DFT results

## Mg-Hf-Zr compound MgHf$_{2}$Zr (P4mm, No. 99)
sX-LDA results
near-Fermi-level density of states (DOS, window half-width ≈ 0.2 eV): 0.852 states/eV per atom
average electron speed at the Fermi level: 3.414 10⁵ m/s

## Co-Pt compound CoPt$_{7}$ (Fm-3m, No. 225)
r²SCAN results
remark: doubtful
near-Fermi-level density of states (DOS, window half-width ≈ 0.2 eV): 0.970 states/eV per atom
electron spin polarization in an energy window around E$_{F}$: -15.12 %

## hcp In (P6$_{3}$/mmc, No. 194), started as Cmcm
r²SCAN results
near-Fermi-level density of states (DOS, window half-width ≈ 0.2 eV): 0.443 states/eV per atom
average electron speed at the Fermi level: 14.34 10⁵ m/s

## Hf-Ir compound Hf$_{2}$Ir (I4/mcm, No. 140)
HSE06 results
near-Fermi-level density of states (DOS, window half-width ≈ 0.2 eV): 0.635 states/eV per atom

## Pb4Bi2O (I4/mmm), on the lattice of Ca4Bi2O
PBEsol results
near-Fermi-level density of states (DOS, window half-width ≈ 0.2 eV): 0.253 states/eV per atom

## Mg-Y-Sc compound Mg$_{2}$Y$_{3}$Sc (P4/mmm, No. 123), +3% uniaxial strain along [100]
LDA results
near-Fermi-level density of states (DOS, window half-width ≈ 0.2 eV): 1.402 states/eV per atom
ΔE vs. the undeformed cell: 1.934 meV/atom
uniaxial stress (+ tensile, − compressive): 0.771 GPa

## Cd$_{3}$Sn$_{2}$SeTe$_{4}$ (I4mm, No. 107), on the lattice of Pb3Sn2SeTe4
HSE06 results
remark: doubtful: a control may not isolate what it is meant to, or may not be quite as described
near-Fermi-level density of states (DOS, window half-width ≈ 0.2 eV): 0.106 states/eV per atom

## ordered Zr$_{0.5}$Ti$_{0.5}$CoCuIn (P-4m2, No. 115), -1.6% biaxial strain in the (110) plane
HSE12s+SOC results
near-Fermi-level density of states (DOS, window half-width ≈ 0.2 eV): 0.411 states/eV per atom
ΔE vs. the undeformed cell: 4.061 meV/atom
average of the two in-plane principal stresses (tension taken as positive): -2.555 GPa

## Zr-Ti-Ni compound Zr$_{2}$TiNi (P4/mmm, No. 123)
r²SCAN results
near-Fermi-level density of states (DOS, window half-width ≈ 0.2 eV): 1.011 states/eV per atom
average electron speed at the Fermi level: 2.814 10⁵ m/s
G$_{H}$: 43.17 GPa
VRH-averaged elastic modulus E: 115.6 GPa
C$_{11}$: 197.6 GPa
C$_{12}$: 70.58 GPa

## Pd-Au-In compound PdAuIn$_{2}$ (P-3m1, No. 164), +1.5% biaxial strain in the (0001) plane
HSE12 results
near-Fermi-level density of states (DOS, window half-width ≈ 0.2 eV): 0.341 states/eV per atom
average electron speed at the Fermi level: 11.07 10⁵ m/s
ΔE vs. the undeformed cell: 3.974 meV/atom
average of the two in-plane principal stresses (tension taken as positive): 2.169 GPa

## Ti-Nb-Al compound Ti$_{3}$NbAl$_{2}$ (P-3m1, No. 164)
HSE06 results
near-Fermi-level density of states (DOS, window half-width ≈ 0.2 eV): 0.750 states/eV per atom

## Ta$_{2}$Ti$_{2}$CN$_{3}$ (P3m1, No. 156)
PBEsol+SOC results
near-Fermi-level density of states (DOS, window half-width ≈ 0.2 eV): 0.617 states/eV per atom
max. atomic spin moment m$_{s}$: 0.431 Bohr magnetons
magnitude of the largest atomic orbital magnetic moment: 0.009 Bohr magnetons

## La-Zn-Al compound LaZn$_{2}$Al$_{2}$ (I4/mmm, No. 139)
HSE06 results
near-Fermi-level density of states (DOS, window half-width ≈ 0.2 eV): 0.245 states/eV per atom

## Ta-Ir-Co compound Ta$_{2}$IrCo$_{5}$ (Amm2, No. 38)
r²SCAN results
near-Fermi-level density of states (DOS, window half-width ≈ 0.2 eV): 0.756 states/eV per atom

## TaMo8 (I4/mmm), at 3 GPa
PBEsol results
near-Fermi-level density of states (DOS, window half-width ≈ 0.2 eV): 0.517 states/eV per atom

## Ti-Ag compound Ti$_{3}$Ag (Pm-3n, No. 223)
LDA results
near-Fermi-level density of states (DOS, window half-width ≈ 0.2 eV): 1.287 states/eV per atom

## ordered PbGe$_{0.2}$Sn$_{0.8}$ (I-4m2, No. 119), at 4 GPa
LDA results
near-Fermi-level density of states (DOS, window half-width ≈ 0.2 eV): 0.112 states/eV per atom

## Cu2HgPbS4 (I-42m)
PBEsol results
near-Fermi-level density of states (DOS, window half-width ≈ 0.2 eV): 0.295 states/eV per atom

## Ti-Cu-Pt compound TiCuPt (P6$_{3}$/mmc, No. 194), on the lattice of TiIrPt
PBEsol results
near-Fermi-level density of states (DOS, window half-width ≈ 0.2 eV): 0.783 states/eV per atom
free-carrier plasma energy averaged over all directions: 4.892 eV
ω$_{p}$ (basal plane): 4.015 eV
intraband plasma energy for polarisation parallel to the c axis: 6.289 eV
mean ρ$_{0}$ × λ over crystal directions: 8.954 10⁻¹⁶ Ω m²
ρ$_{0λ}$ within the basal plane: 12.63 10⁻¹⁶ Ω m²

## CsCl-type TlY
r²SCAN results
near-Fermi-level density of states (DOS, window half-width ≈ 0.2 eV): 0.626 states/eV per atom
average electron speed at the Fermi level: 4.138 10⁵ m/s

## ordered MoGe$_{0.5}$Si$_{1.5}$ (Amm2, No. 38)
r2SCAN+SOC results
near-Fermi-level density of states (DOS, window half-width ≈ 0.2 eV): 0.074 states/eV per atom

## MgZrIrNi (F-43m)
rSCAN results
near-Fermi-level density of states (DOS, window half-width ≈ 0.2 eV): 0.588 states/eV per atom
average electron speed at the Fermi level: 4.990 10⁵ m/s

## titanium tin telluride TiSnTe$_{6}$ (Pm, No. 6)
rev-vdW-DF2 results
near-Fermi-level density of states (DOS, window half-width ≈ 0.2 eV): 0.572 states/eV per atom

## hexagonal zirconium copper tin carbide (Zr4CuSnC2) (P-6m2)
LDA results
near-Fermi-level density of states (DOS, window half-width ≈ 0.2 eV): 0.669 states/eV per atom

## Sr4ZnAu (P4/mmm)
rev-vdW-DF2 results
near-Fermi-level density of states (DOS, window half-width ≈ 0.2 eV): 1.335 states/eV per atom

## PtCu (P4/mmm), on the lattice of PtPd
r²SCAN results
near-Fermi-level density of states (DOS, window half-width ≈ 0.2 eV): 0.915 states/eV per atom
average electron speed at the Fermi level: 3.990 10⁵ m/s
free-carrier plasma energy averaged over all directions: 6.377 eV
ω$_{p}$ (basal plane): 6.927 eV
intraband plasma energy for polarisation parallel to the c axis: 5.104 eV
mean ρ$_{0}$ × λ over crystal directions: 8.096 10⁻¹⁶ Ω m²

## tantalum germanide TaGe$_{2}$ (Fddd, No. 70)
r2SCAN+rVV10 results
near-Fermi-level density of states (DOS, window half-width ≈ 0.2 eV): 0.305 states/eV per atom

## Be-Cu compound Be$_{2}$Cu (Fd-3m, No. 227)
N12 results
near-Fermi-level density of states (DOS, window half-width ≈ 0.2 eV): 0.158 states/eV per atom
free-carrier plasma energy averaged over all directions: 5.875 eV
mean ρ$_{0}$ × λ over crystal directions: 13.16 10⁻¹⁶ Ω m²

## Mg-Hf-Ti compound Mg$_{2}$Hf$_{2}$Ti (I4/mmm, No. 139)
HSE06 results
near-Fermi-level density of states (DOS, window half-width ≈ 0.2 eV): 0.448 states/eV per atom

## TiMo2Ru (Immm), on the lattice of TiV2Ru
HSE12s results
near-Fermi-level density of states (DOS, window half-width ≈ 0.2 eV): 0.464 states/eV per atom
average electron speed at the Fermi level: 7.457 10⁵ m/s

## scandium zirconium germanide ScZrGe (P4/nmm, No. 129)
r2SCAN+D3(BJ)-ATM results
near-Fermi-level density of states (DOS, window half-width ≈ 0.2 eV): 0.595 states/eV per atom

## Cu-Sn compound Cu$_{3}$Sn$_{4}$ (C2/m, No. 12), +1.12% shear strain between [100] and [010]
r²SCAN results
near-Fermi-level density of states (DOS, window half-width ≈ 0.2 eV): 0.340 states/eV per atom
ΔE vs. the undeformed cell: 0.271 meV/atom
shear stress: 0.379 GPa